Calculated properties

We ran r2SCAN+rVV10 on the band of the Si-O stretch of OH bonded to Si (mixed with the Si-O stretch of O bonded to Ru and Si; the highest in wavenumber of 3 such; one mode per cell) at the reacting site after the step O-H* + O-Ru(C5H5)* → (O)2Ru* + CpH (earlier: RuCp2 binds at O-H and loses Cp as CpH) on OH-terminated amorphous SiO2 (4.1 OH nm⁻²) (lateral cell size 1.5 nm²) (remark: one small patch, and a learned potential made the glass; the product may have lower forms) and found that its mean length of the stretching bonds is 1.607 Å, its Cartesian force constant between the bond's two atoms (along the bond) is 29.8 eV/Å² and its share of the named motion in the band is 44 %.
When CHOH adsorbed on Al-terminated NiAl(100) is calculated with r2SCAN+rVV10//rev-vdW-DF2 (remark: the same calculation in rev-vdW-DF2 missed its lab check), the formation energy (against CH4(g), H2O(g) and H2(g)) is 0.90 eV.
We ran r²SCAN on an In atom (bonded to 6 O; 2.88 Å from the defect) at interstitial H (charge -1; as a hydroxyl; nearest metals Zn at 2.4 Å, In at 2.6 Å, In at 2.7 Å, Zn at 2.8 Å and In at 2.9 Å) in amorphous In-Zn mixed oxide with a molar In-to-Zn ratio of 2:1 (remark: such values missed their lab check, which had only other elements; a learned potential made the glass; it may ionize in a larger cell; metals trap two of the electrons, and in HSE06 such forms are almost never as stable as charge +1; includes a lasting rearrangement of the glass) and found that its quadrupole coupling C_Q of ¹¹⁵In is 290 MHz and its field-gradient asymmetry η is 0.46.
We ran rev-vdW-DF2 with HSE06 band edges on an As interstitial defect in gallium aluminum antimonide GaAlSb2 (P-4m2) (ordered alloy, chemical potentials referenced to the elemental phases) (remark: a lower state may be missing; not checked against measurements) and found that its formation energy with Fermi level in mid gap is 2.26 eV and its most stable charge with Fermi level in mid gap is -1 e.
We ran binary-encounter-Bethe (BEB) theory on Hartree-Fock orbitals with an ωB97M-V threshold on gaseous SiCl3(O2CH) (name: trichloro(formato)silane) (remark: not checked against measurements) and found that its total electron-impact ionization cross section at 12 eV is 0.0500 Å².
We ran r2SCAN+rVV10 on I-covered TiN(100) at a coverage of 5.6 I atoms/nm², starting from the clean surface (lateral cell area of 0.71 nm²) and found that its mean Bader charge (added I bonded to 1 Ti) is -0.45 e and its mean I-Ti bond length (added I bonded to 1 Ti) is 2.641 Å.
When gaseous RuH(hfac)(CO)2 (name: dicarbonyl(hexafluoroacetylacetonato)hydridoruthenium) is calculated with B2GP-PLYP-D3(BJ)//ωB97X-D3(BJ) (remark: not checked against measurements), the vertical ionization energy is 9.72 eV, the adiabatic ionization energy is 9.33 eV, the vertical electron affinity is 1.37 eV, the adiabatic electron affinity is 1.88 eV and the anion vertical detachment energy is 2.20 eV.
We ran r2SCAN+rVV10 on the ligand transfer F* + HCl → Cl* + HF, which hands Cl to a top Al atom (originally bonded to 5 F) on α-AlF3(01-12) at the pentacoordinated surface site (lateral cell area of 1.92 nm²) (remark: the ligand ends on another atom) and found that its zero-point correction to the reaction energy (from the separated reactants to the separated products) is 0.04 eV.
When the Sb recoil in Sb2Te3 (tetradymite structure, primary knock-on with 6 Te bonds, 140 atoms at 0 K, r2SCAN+rVV10 cell, initial momentum along [-0.07 1 -0.93 -0.04], 44° from the nearest bonded neighbour, 2.0 Å impact parameter on the Sb atom 3.8 Å ahead) is calculated with r2SCAN molecular dynamics (remark: not checked against measurements; from the kinematics of one head-on collision with a free atom), the minimum Xe ion energy to give the threshold recoil (for any lasting damage) is 9.53 eV and the minimum electron energy to give the threshold recoil (for any lasting damage) is 384 keV.
When an Al–N defect pair (Al(Ge)–N(O)) in rutile GeO2 (charge +4, C1 symmetry, local vibrational mode: the 3rd highest of 4 found about its light atoms, mainly a stretch of O-Al) is calculated with HSE06 at r2SCAN's lattice (remark: its lab check passed, but had no case like this; the defect has a further local mode, which wasn't calculated; further local modes may be missing), the harmonic wavenumber is 959 cm-1.
When an O atom (bonded to 4 In; 2.77 Å from the defect) at an O vacancy holding one H (charge +1; as H on metal; the missing O was bonded to 3 In; nearest metals In at 2.0 Å, In at 2.5 Å, In at 3.2 Å, In at 3.3 Å and Ga at 3.5 Å) in amorphous In-Ga-Zn-O (In:Ga:Zn = 3:2:1) is calculated with r²SCAN (remark: such values missed their lab check; a learned potential made the glass), the quadrupole coupling C_Q of ¹⁷O is -2.69 MHz and the field-gradient asymmetry η is 0.34.
We ran optB88-vdW//rev-vdW-DF2 on N2O(ads) → N2(ads) + O(ads) on Ru(0001) at a CH2CHCH2 precoverage of 2.9 nm⁻² (simulation cell of 1.02 nm² in the surface plane) (remark: not checked against measurements) and found that its reaction energy (each species adsorbed separately) is -2.77 eV.
When oxidation by aqueous ClO⁻ of the Si–H bond in silicon modeled as a Si(SiH3)(OH)2–H cluster (explicit solvation by 3 extra waters, 1 molar etchant, oxidation in more than one elementary step) is calculated with LC-ωPBE-D3(BJ)/SMD//B3LYP-D4 (remark: this method missed its lab check; only the oxidant's O transfer was searched, and its Cl transfer may be much faster), the Gibbs energy barrier at 25 °C (largest rise from the reactants or any minimum reached first) is 89.3 kJ/mol and the log10 of the Eyring rate per bond in s⁻¹ (25 °C, 1 mol/L of etchant) is -2.8.
When the intermediate formed during Ge–Se scission of the GeSe model cluster GeH2(OH)-SeGeH3 by aqueous HF (3 further explicit waters, etchant at 1 mol/L, associative path; at this point: adduct) is calculated with B3LYP-D4/C-PCM, the Ge-Se distance (bond to the leaving group) is 2.590 Å, the Ge-F distance (new bond) is 1.980 Å and the angle between the new bond and the bond to the leaving group is 176 degrees.
We ran rev-vdW-DF2 on r2SCAN+rVV10 geometries on the reaction Ca-O + H2 → Ca-H + H-O of one molecule with one Ca-O bond in amorphous phase of CaMgSi2O6 (at one 2.45 Å bond picked for a low product, with the attacked Ca bonded to 5 O, and the leaving O to 1 Si, 1 Mg and 1 Ca at angles of 98° and 137° to the bond) (remark: not checked against measurements; a learned potential made the glass; other bonds change too; the search is unsure in glasses with a metal) and found that its energy of the molecule beside the bond before it reacts (relative to the free gas and the empty glass) is 0.34 eV.
We ran rev-vdW-DF2 on the reaction WO2Cl2* + Si* → WO2Cl* + SiCl* on Si-terminated tetragonal WSi2(112) precovered with 12.9 O per nm² (simulation cell of 1.24 nm² in the surface plane) (remark: this method missed its lab check on clean surfaces' barriers; the surface itself rearranges; the layer rearranges into a higher form than its reference, and a lower one may exist; an adsorbed state may be short-lived; the barrier may be far too high, as the path may not begin at the reactant's lowest pose; may include a further rebuilding of the surface; only an estimate, as no saddle converged) and found that its reverse activation barrier from the separately adsorbed products is 4.29 eV.
We ran optB88-vdW on rev-vdW-DF2 geometries on an ordered monolayer of the carboxylic acid C13H26O2 (R-COOH → RCOO* + H*, R = dodecyl, H* on a surface anion) on bare AlN(10-10) (remark: this kind of calculation missed its lab check) and found that its packing density with the lowest energy per molecule (out of 2.59, 3.24 and 4.32) is 3.24 molecules/nm².
When H substituted for one N atom 4.8 Å below the N-terminated ε-TaN(10-11) surface is calculated with r2SCAN+rVV10 on rescaled rev-vdW-DF2 geometries (remark: the same calculation in rev-vdW-DF2 missed its lab check on pure metals), the substitution energy (H taken from gaseous ½ H2, N returned to gaseous NH3 minus 3/2 H2) is 3.10 eV.
When O vacancy near the amorphous ZrO2/amorphous SiO2 interface (3.0 Å from interface 2 in a-ZrO2, coordinated by 4 Zr) is calculated with TASK (remark: one site in one model; a metastable level in HSE06; the glass itself may hold the carrier; the same calculation in HSE06 missed its lab check), the transition level above valence band of amorphous ZrO2 (+1/0) is 4.01 eV.
When the breaking of the Nb-O bond in a cluster model of Nb2O5, NbO(OH)2-ONbO(OH)2, on reaction with H3PO4 in the aqueous phase (1 M etchant, 3 more waters treated explicitly, bond from the metal to the incoming group forms first) is calculated with r2SCAN-D4/SMD//B3LYP-D4 (remark: this method missed its lab check; includes the metal's uptake of water; the metal may hold too few waters; forms with a further bridge, which can be much lower, were left out), the Gibbs energy of the reactant complex relative to the separated reactants (25 °C) is -29.9 kJ/mol, the Gibbs energy of the first transition state relative to the separated reactants (Nb-O forms, 25 °C) is -15.7 kJ/mol, the Gibbs energy of the intermediate relative to the separated reactants (with the bond whole and a new group other than water on the metal, 25 °C) is -60.3 kJ/mol, the Gibbs energy of the second transition state relative to the separated reactants (Nb-O breaks, 25 °C) is -27.3 kJ/mol and the Gibbs energy of the product complex relative to the separated reactants (25 °C) is -37.9 kJ/mol.
We ran r2SCAN+rVV10 on (Zn, La) co-substituted perovskite SrZrO3 (1 Zn on Zr sites and 2 La on Sr sites per 8 formula units) (relaxed to zero stress, lowest-energy configuration sampled, SG P1) (remark: not checked against measurements) and found that its effective coordination number of La is 7.3, its largest displacement of La from its ideal site is 0.37 Å, its mean bond length of Zr is 2.095 Å, its shortest bond of Zr is 2.024 Å, its effective coordination number of Zr is 6 and its largest displacement of Zr from its ideal site is 0.04 Å.
When the splitting of Si(OSiH3)(SiH3)2-SiH3 (a cluster standing in for silicon buried under its native oxide film) at its Si-Si bond by HF2⁻ dissolved in water (microsolvated by 3 extra waters, 1 mol/L etchant, associative route) is calculated with LC-ωPBE-D3(BJ)/SMD//B3LYP-D4 (remark: this method missed its lab check), the Gibbs energy barrier at 25 °C (largest rise from the reactants or any minimum reached first) is 97.7 kJ/mol and the log10 of the Eyring rate per bond in s⁻¹ (25 °C, 1 mol/L of etchant) is -4.3.
When O interstitial near the amorphous La2O3/amorphous SiO2 interface (1.8 Å deep in the amorphous La2O3 measured from interface #1, number of La bonds 4 for charge +2 e and 4 for charge -2 e) is calculated with HSE (remark: one site in one model; shallow levels aren't counted; includes a wider rearrangement of the stack; the defect moves or rebonds away from this site; its depth differs with its charge), the stable charge with the Fermi level at the VBM of amorphous La2O3 is 2 e and the stable charge with the Fermi level at the CBM of amorphous La2O3 is -2 e.
When a free-standing (010) film of 10 cation layers cut from θ (C2/m) Al2O3 (indexed on a 11.8 × 2.9 × 5.6 Å cell, with 6 H2O taken up on each face per 64 Å² cell) is calculated with one-shot HSE06 on r2SCAN+rVV10 orbitals and geometries (remark: not checked against measurements), the energy relative to the bulk α (corundum, R-3c) phase and free H2O at 0 K is 3.8 meV per cation and the energy of the crystal that it was cut from relative to the bulk α (corundum, R-3c) phase is 45.1 meV per cation.
We ran TASK on r2SCAN geometries on InAlP2 (P-4m2) with Ge on 3.12% of the In sites (3.4×10²⁰ cm⁻³) (ordered alloy, periodic array of neutral dopants, at the undoped r2SCAN lattice, no spin-orbit coupling) (remark: not checked against measurements; other states lie between the host-like edges; the band edge that is followed isn't the host's outermost in this method) and found that its theoretical change in the band gap on doping (between the host-like band edges) is -0.028 eV.
When the band of the symmetric Si-H stretch of SiH3 bonded to Ge (one mode per cell) at the reacting site after the step SiH4(g) → SiH3* + H* (at the two atoms of one dimer (bare Ge and bare Ge)) on Ge(001)-(2×1):Cl surface (termination intact outside the sites involved) (lateral cell size 2.6 nm²) is calculated with rev-vdW-DF2 (remark: not checked against measurements; the product may have lower forms), the infrared intensity (per cell, field normal to the surface) is 9.0 km/mol.
When the recoil ejection of Al from the surface of initially clean Al(110) with 6.7 O atoms added per nm² (kick along the outward normal to Al, 7 Al-Al and 4 Al-O bonds to the surface, 1.75 Å below the highest atom, 0.90 nm² cell at 0 K) is calculated with RPBE on r2SCAN geometries (remark: the same calculation in r2SCAN missed its lab check on differences between elements' cohesive energies), the frozen-atom removal energy (to take neutral Al far away with every atom frozen) is 7.62 eV.
When the band of the free N-H stretch of hydrogen-bonded NH2 bonded to Si (the higher in wavenumber of 2 such; one mode per cell) at the reacting site after the step N-HfCl(NH2)2* + NH3 → N-Hf(NH2)3* + HCl (earlier: HfCl4 binds at N-H and loses Cl as HCl, then NH3 replaces the grafted group's Cl with NH2, releasing HCl (twice)) on (0001) face of beta-Si3N4 carrying 6.0 NH2 sites and 6.0 NH sites per nm² (lateral cell size 1.5 nm²) is calculated with r2SCAN+rVV10 (remark: not checked against measurements; the product may have lower forms), the infrared intensity (per cell, field normal to the surface) is 1.6 km/mol.
We ran r²SCAN on a Zn atom (bonded to 4 O; 2.50 Å from the defect) at interstitial H (charge -1; as a hydroxyl; nearest metals Zn at 2.2 Å, Zn at 2.4 Å, Zn at 2.5 Å, Zn at 2.5 Å and Zn at 2.6 Å) in amorphous In-Zn mixed oxide with a molar In-to-Zn ratio of 1:3 (remark: not checked against measurements; a learned potential made the glass; it may ionize in a larger cell; metals trap two of the electrons, and in HSE06 such forms are almost never as stable as charge +1; without the cell's charged background, about 0.2 eV higher per unit of positive charge; with the core hole its sign may differ) and found that its initial-state Zn 1s binding-energy shift (relative to its element's mean in the defect-free film) is -0.38 eV and its initial-state Zn 1s binding-energy shift (relative to the same atom without the defect) is -0.50 eV.
We ran LC-ωPBE-D3(BJ)/SMD//B3LYP-D4 on Al–P bond scission in Al(OH)2(H2O)-PH2, a molecular model of AlP, via acidic hydrolysis with H3O⁺ in water (extra explicit H2O: 3, etchant: 1 mol/L, reaction type: hydrolysis) (remark: this method missed its lab check; in ωB97M-V/SMD it lies below a neighboring minimum, so is no barrier from that side; includes the metal's uptake of water; the metal may hold too few waters) and found that its Gibbs energy of the second transition state relative to the separated reactants (Al-P breaks, 25 °C) is -61.9 kJ/mol.
We ran r²SCAN on a Zn atom (with a share of the trapped electrons; neighbours O at 1.97, 1.98 and 2.06 Å; nearest metal In at 2.60 Å; 1.74 Å from the defect) at an O vacancy (charge 0; the missing O was bonded to 1 In and 2 Zn; nearest metals In at 1.3 Å, Zn at 1.7 Å, Zn at 2.7 Å, Zn at 2.8 Å and Zn at 3.2 Å) in amorphous In-Ga-Zn-O (In:Ga:Zn = 5:1:6) (remark: such values missed their lab check; a learned potential made the glass; includes a lasting rearrangement of the glass) and found that its quadrupole coupling C_Q of ⁶⁷Zn is 6.2 MHz and its field-gradient asymmetry η is 0.44.
We ran HSE06-D3(BJ)//r2SCAN+rVV10 on the ligand transfer F* + AlCl(CH3)2 → CH3* + AlFCl(CH3), which hands CH3 to the added Zr atom (originally bonded to 6 F) on β-ZrF4(100) with one added ZrF4 unit (lateral cell area of 1.54 nm²) (remark: r2SCAN+rVV10 missed its lab check on barriers; a higher saddle may lie on the way; a lower path may exist; a surface atom is also pulled from its site) and found that its activation barrier (from the adsorbed state) is 1.10 eV, its transition-state energy (relative to the separated reactants) is -0.48 eV and its reverse barrier (from the adsorbed products) is 0.93 eV.